pristine AlN (10-10) facet, surface Al atom (bonded to 3 N, and to F of the adsorbate; 0.1 Å above the adsorbate-free surface's top heavy atom; one of 3 alike) beside reacted hexafluorobutadiene (split into 3 × F (on Al) and C4F3 (on Al and N)), coverage 1.08 × 10¹⁴ cm⁻² by HSE06 ΔSCF on r2SCAN+rVV10 geometries (remark: its lab check passed, but had no case like this; other products may be lower) => ΔEB(Al 2p3/2) relative to the substrate line 0.56 eV
chlorinated α-Al2O3(0001) surface holding 5.1 bridging OH and 5.1 terminal Cl per nm², surface Al atom (bonded to 3 O and Cl, and to O of the adsorbate; 1.8 Å below the adsorbate-free surface's top heavy atom) beside the adsorbed product of the step O-H* + AlMe2(OiPr) → O-AlMe(OiPr)* + CH4, coverage 0.73 × 10¹⁴ cm⁻² by PBEsol ΔSCF on r2SCAN+rVV10 geometries (remark: its lab check passed, but had no case like this; the product may have lower forms) => ΔEB(Al 2p3/2) relative to the substrate line 0.39 eV